PET-OMat-S (machine-learned potential) gives Ti6Mn4CoPd (space group I4/mmm) a lowest optical phonon at the zone centre (negative if imaginary) of 90.45 cm⁻¹.
GGA-PBEsol predicts that Cd3PBrI2 (space group Pm, #6) (-1.5% [010] uniaxial strain) has a lowest optical phonon at the zone centre (negative if imaginary) of 22.70 cm⁻¹.